DFT results

r2SCAN meta-GGA gives Zr2SiGeO8 (space group I-4m2) (-1% biaxial strain in the (110) plane) a lowest zone-center optical phonon frequency (negative if imaginary) of 114.6 cm^-1, a direction-averaged optical dielectric constant of 3.997 and a mean long-wavelength refractive index of 1.999.
r2SCAN+rVV10 gives ordered TiS$_{1.5}$Te$_{0.5}$ (space group #156) a lowest zone-center optical phonon frequency (negative if imaginary) of 22.12 cm^-1.